First-principles data

CoTaTe2 (P3m1, #156)
functional: r2SCAN+rVV10
⟨q_Bader⟩(Co): -0.51 e
⟨q_Bader⟩(Ta): 1.38 e
⟨q_Bader⟩(Te): -0.44 e

As3Mo3Rb2 (P-6m2, #187)
functional: r2SCAN+rVV10
⟨q_Bader⟩(Rb): 0.75 e
⟨q_Bader⟩(Mo): 0.53 e
⟨q_Bader⟩(As): -1.03 e

CrGaV (I4mm, #107)
functional: r2SCAN
⟨q_Bader⟩(V): 0.56 e
⟨q_Bader⟩(Cr): -0.01 e
⟨q_Bader⟩(Ga): -0.55 e

F6IrLa (Fm-3m, #225)
functional: r2SCAN
⟨q_Bader⟩(La): 2.40 e
⟨q_Bader⟩(Ir): 1.82 e
⟨q_Bader⟩(F): -0.70 e

BiC2Zr4 (R-3m, #166)
functional: r2SCAN
⟨q_Bader⟩(Zr): 1.34 e
⟨q_Bader⟩(C): -2.24 e
⟨q_Bader⟩(Bi): -0.89 e

BaCa3Cu (Pm-3m, #221)
functional: r2SCAN
⟨q_Bader⟩(Ba): 0.58 e
⟨q_Bader⟩(Ca): 0.99 e
⟨q_Bader⟩(Cu): -3.54 e

Ba3InO9Sb2 (P-3m1, #164)
functional: r2SCAN
⟨q_Bader⟩(Ba): 1.60 e
⟨q_Bader⟩(In): 1.95 e
⟨q_Bader⟩(Sb): 2.74 e
⟨q_Bader⟩(O): -1.36 e

ordered Tl3Te1.5S0.5 (C2/m, #12)
functional: r2SCAN+rVV10
⟨q_Bader⟩(Tl): 0.42 e
⟨q_Bader⟩(Te): -0.52 e
⟨q_Bader⟩(S): -0.93 e

Li2CuTaSe4 (P-42m)
functional: r2SCAN+rVV10
⟨q_Bader⟩(Li): 0.88 e
⟨q_Bader⟩(Cu): 0.35 e
⟨q_Bader⟩(Ta): 1.72 e
⟨q_Bader⟩(Se): -0.96 e

DyNiZn (P-62m)
functional: r2SCAN
⟨q_Bader⟩(Dy): 1.43 e
⟨q_Bader⟩(Ni): -1.07 e
⟨q_Bader⟩(Zn): -0.35 e

AgGaZn (C2/m, #12)
functional: r2SCAN
⟨q_Bader⟩(Ag): -0.25 e
⟨q_Bader⟩(Zn): 0.13 e
⟨q_Bader⟩(Ga): 0.11 e

BaCl6NaPu (P-31c, #163)
functional: r2SCAN+U
⟨q_Bader⟩(Na): 0.89 e
⟨q_Bader⟩(Ba): 1.66 e
⟨q_Bader⟩(Pu): 2.08 e
⟨q_Bader⟩(Cl): -0.77 e

BaTaF7 (P21/c)
functional: r2SCAN
⟨q_Bader⟩(Ba): 1.76 e
⟨q_Bader⟩(Ta): 3.29 e
⟨q_Bader⟩(F): -0.72 e

Au4KSn2 (I-4c2, #120)
functional: r2SCAN
⟨q_Bader⟩(K): 0.79 e
⟨q_Bader⟩(Au): -0.53 e
⟨q_Bader⟩(Sn): 0.66 e

RaSrZrSnO6 (F-43m)
functional: r2SCAN
⟨q_Bader⟩(Ra): 1.61 e
⟨q_Bader⟩(Sr): 1.65 e
⟨q_Bader⟩(Zr): 2.64 e
⟨q_Bader⟩(Sn): 2.56 e
⟨q_Bader⟩(O): -1.41 e

LaSTeTl (R-3m, #166)
functional: r2SCAN+rVV10
⟨q_Bader⟩(Tl): 0.39 e
⟨q_Bader⟩(La): 1.87 e
⟨q_Bader⟩(Te): -1.00 e
⟨q_Bader⟩(S): -1.26 e

Pd2Pt4Ag (C2/m)
functional: r2SCAN
⟨q_Bader⟩(Pd): 0.07 e
⟨q_Bader⟩(Pt): -0.09 e
⟨q_Bader⟩(Ag): 0.24 e

Li3Te6Th2Tl (C2/m, #12)
functional: r2SCAN+rVV10
⟨q_Bader⟩(Li): 0.91 e
⟨q_Bader⟩(Tl): 0.40 e
⟨q_Bader⟩(Th): 2.03 e
⟨q_Bader⟩(Te): -1.20 e

CsNpO6U (Imma, #74)
functional: r2SCAN+U
⟨q_Bader⟩(Cs): 0.93 e
⟨q_Bader⟩(U): 3.05 e
⟨q_Bader⟩(Np): 2.76 e
⟨q_Bader⟩(O): -1.12 e

TlLa7Cl12 (R-3)
functional: r2SCAN+rVV10
⟨q_Bader⟩(Tl): -1.92 e
⟨q_Bader⟩(La): 1.62 e
⟨q_Bader⟩(Cl): -0.78 e

HgIrTi6 (Pm-3, #200)
functional: r2SCAN
⟨q_Bader⟩(Ti): 0.86 e
⟨q_Bader⟩(Ir): -3.01 e
⟨q_Bader⟩(Hg): -2.14 e

NpO4Sr2 (Pbam, #55)
functional: r2SCAN+U
⟨q_Bader⟩(Sr): 1.57 e
⟨q_Bader⟩(Np): 2.43 e
⟨q_Bader⟩(O): -1.40 e

AuBa2Sn4Zn3 (P-4m2, #115)
functional: r2SCAN
⟨q_Bader⟩(Ba): 1.26 e
⟨q_Bader⟩(Au): -0.93 e
⟨q_Bader⟩(Zn): -0.11 e
⟨q_Bader⟩(Sn): -0.31 e

NpO4Pa (R-3m, #166)
functional: r2SCAN+U
⟨q_Bader⟩(Pa): 2.95 e
⟨q_Bader⟩(Np): 2.23 e
⟨q_Bader⟩(O): -1.29 e